{"formula": "monoclinic ordered Hf₀.₅Zr₀.₅Mo₂O₈", "sg": "Pm", "xc": "r²SCAN", "mh* (harmonic average over directions) [m_e]": 2.818, "excess enthalpy over a mechanical mixture of Pmn21 ZrMo₂O₈ and Pmn21 HfMo₂O₈ [meV per atom]": 0.084}
{"formula": "orthorhombic SnCa₂Se₄", "sg": "Pbam", "xc": "HSEsol", "remark": "doubtful", "mh* (harmonic average over directions) [m_e]": 0.637}
{"formula": "monoclinic W₂HfO₈", "sg": "C2/m", "xc": "rev-vdW-DF2", "remark": "doubtful", "mh* (harmonic average over directions) [m_e]": 3.545}
{"formula": "Ba3BiAsS8", "sg": "P3m1", "xc": "MS1", "mh* (harmonic average over directions) [m_e]": 1.019}
{"formula": "monoclinic Cu₄Ag₂AsPS₈", "sg": "Pm", "xc": "MS-PBEl", "mh* (harmonic average over directions) [m_e]": 0.827}
{"formula": "monoclinic ZnPb₂O₂Cl₂", "sg": "C2/m", "xc": "r2SCAN+rVV10", "mh* (harmonic average over directions) [m_e]": 1.067}
{"formula": "Sr3MgC8", "sg": "Cm", "xc": "r²SCAN", "remark": "doubtful", "mh* (harmonic average over directions) [m_e]": 7.202}
{"formula": "rhombohedral PdSrF₆", "sg": "R3̄m", "xc": "optB88-vdW", "remark": "doubtful", "mh* (harmonic average over directions) [m_e]": 4.795}
{"formula": "monoclinic AsSeCl", "sg": "C2/m", "case": "ultrathin sheet, 2 layers", "xc": "r²SCAN", "mh* (harmonic average over directions) [m_e]": 0.732}
{"formula": "monoclinic TaNaOCl₄", "sg": "C2/m", "case": "ultrathin sheet, 1 layer", "xc": "r2SCAN+D3(BJ)", "mh* (harmonic average over directions) [m_e]": 2.180}
{"formula": "rhombohedral ordered Mg₀.₄Cd₀.₆S₀.₂Se₀.₈", "sg": "R3m", "xc": "PBEsol", "mh* (harmonic average over directions) [m_e]": 0.320, "Hill shear modulus [GPa]": 15.60, "Young's modulus (Voigt–Reuss–Hill average) [GPa]": 42.49, "elastic constant C11 [GPa]": 77.66, "elastic constant C12 [GPa]": 41.13}
{"formula": "tetragonal BiMgRb", "sg": "P4/nmm", "xc": "revTPSS", "mh* (harmonic average over directions) [m_e]": 0.419}